Calculated properties

α-cristobalite SiO2(101) surface with a single-silanol density of 4.9 nm⁻², reaction O-VO(OiPr)2* + H → O-VO(OiPr)(OCMe2)* + H2 (hydrogen abstraction by a radical; following O-H* + VO(OiPr)3 → O-VO(OiPr)2* + iPrOH; the grafted V is bonded to one O of the surface), 1.63 nm² slab cell by r2SCAN+rVV10 → zero-point energy correction to the activation energy from the adsorbed state -0.06 eV, zero-point vibrational contribution to the energy of the activated complex, relative to the separated reactants -0.06 eV, zero-point energy correction to the adsorption energy before reaction 0.00 eV, zero-point vibrational contribution to the energy of reaction, from isolated reactants to isolated products -0.06 eV